Simulation summary

gaseous Ta(NEt)H3, name: (ethylimido)trihydridotantalum / binary-encounter-Bethe (BEB) theory on Hartree-Fock orbitals with an ωB97M-V threshold (remark: not checked against measurements; Hartree-Fock's electronic state may differ from DFT's) / total ionisation cross section σ_ion for 70 eV electrons: 13.5 Å² / total ionisation cross section σ_ion for 100 eV electrons: 13.0 Å² / total ionisation cross section σ_ion for 200 eV electrons: 10.2 Å² / total ionisation cross section σ_ion for 500 eV electrons: 5.95 Å² / total ionisation cross section σ_ion for 1000 eV electrons: 3.60 Å²
C dangling bond (backed by three Si, a C adatom over a second-layer C) near the interface of nitrided SiO2 on the polar faces of 4H-SiC, 0.5 Å into the amorphous SiO2 from interface 1, the Si face, (0001), of 4H-SiC against nitrided SiO2, total charge +1, reaction: C-H + H on an anion → bare C + H2 / r2SCAN + transition-state theory with a kT/h prefactor (remark: one path at one site in one model; the bonds that change differ from those named; an end point may not be fully relaxed; more than one step, with one saddle converged; the same calculation in HSE06 missed its lab check) / log10 k_r (s⁻¹, ZPE-corrected, T = 125 °C): 0.3 / log10 k_r (s⁻¹, ZPE-corrected, T = 400 °C): 5.7
AlPt (P213), interstitial N atom / RPBE + defect scattering theory (remark: not checked against measurements; only the initial slope, as a whole at.% may add far less) / specific residual resistivity (dilute limit): 92.3 μΩ cm per at.%
Er-substituted rutile TiO2 (16-f.u. supercell, 2 Er_Ti, 1 oxygen vacancy), lowest-energy config. found, stress = 0, SG P1, ideal rutile axes, a ≤ b / DFT-LDA (remark: not checked against measurements; the rutile cell can't hold a distortion that may lower it) / unit-cell dimension a: 4.583 angstrom / b-axis length: 4.600 angstrom / length of lattice vector c: 3.007 angstrom / volume per formula unit: 31.66 Å^3 / max. cell-angle deviation from 90°: 2.5 °
amorphous Ir35Al65 (a-Ir35Al65), melted and then quenched / DFT (PBEsol) (remark: a learned potential made the glass) / d_min(Ir–Ir): 2.70 angstrom / smallest distance between iridium and aluminum atoms: 2.34 angstrom / d_min(Al–Al): 2.51 angstrom
gaseous RhClBr2, name: dibromochlororhodium / B2GP-PLYP-D3(BJ)//ωB97X-D3(BJ) (remark: a ground state's spin is unsure) / ΔE_elec(triplet − singlet): 0.23 eV / E_elec(quintet) − E_elec(singlet): 0.43 eV
gaseous Zr(OtBu)3, name: tris(tert-butoxo)zirconium / B2GP-PLYP-D3(BJ)//ωB97X-D3(BJ) (remark: not checked against measurements) / ionisation energy (vertical): 5.71 eV / adiabatic ionization energy (AIE): 5.47 eV / EA_vert: 0.27 eV / adiabatic electron affinity (AEA): 0.33 eV / vertical detachment energy of the anion: 0.36 eV
monoclinic HfO2 (P21/c), Li on Hf's site, charge -3, atom: O with 2 Hf at 1.96 to 2.03 Å and 1 Li at 2.01 Å, 2.0 Å from the defect / r2SCAN ΔSCF (remark: such values missed their lab check) / O 1s core-level shift relative to the same site in the perfect crystal: -1.37 eV / ΔE_B(O 1s) relative to the perfect-crystal O site average: -1.61 eV / initial-state term of ΔE_B(O 1s) (defective minus perfect crystal, same site): -1.34 eV / final-state contribution to the O 1s core-level shift relative to the same site in the perfect crystal: -0.03 eV
β-Si3N4(0001) with NH2 and NH coverages of 6.0 and 6.0 nm⁻², cell's unreacted N-H bonds (18, held in place) around the step N-H* + Hf(OMe)4 → N-Hf(OMe)3* + MeOH, simulation cell of 1.5 nm² / PBEsol Born charges (remark: not checked against measurements; the product may have lower forms; rough, from few k-points) / combined infrared band strength of their stretches following the step, for polarisation normal to the surface: 120 km/mol
bare W(110) slab, reaction HfCl4 → HfCl3* + Cl* at a full inhibitor layer of hexanethiol (bound by HexSH → C6H13S* + ½ H2; 6.1 per nm²), lateral cell area 1.48 nm², under 10 Pa of gas / transition-state theory on rev-vdW-DF2//r2SCAN+rVV10 (remark: not checked against measurements; a higher saddle may lie on the way; from a constrained structure, not a true saddle; the inhibitors move aside, over an unknown barrier; the top may be a constrained point on the way into the layer; with estimated vibrations) / log10[k(250 °C)/s⁻¹] for the adsorbed precursor state reacting: -8.5
the gas-phase dissociative ionization e⁻ + WI3 → WI2⁺ + I + 2 e⁻ / PBE0-D3(BJ)//ωB97X-D3(BJ) (remark: not checked against measurements) / 0 K thermochemical threshold energy: 10.79 eV
amorphous SiOₓ with x = 1.75 (modelled as Si40O70), reaction Si-O + NH3 → Si-NH2 + H-O of one molecule with one Si-O bond, at one 1.63 Å bond picked as typical, with the attacked Si bonded to 3 O and 1 Si, and the leaving O to 2 Si at an angle of 144° to the bond / r2SCAN+rVV10 (remark: this method missed its lab check on reaction energies; the glass is a bond-switching model; other bonds change too) / reaction Gibbs energy at 25 °C and 1 bar partial pressure of each gas: 1.75 eV / reaction Gibbs energy at 400 °C and 1 bar partial pressure of each gas: 2.38 eV / reaction Gibbs energy at 900 °C and 1 bar partial pressure of each gas: 3.18 eV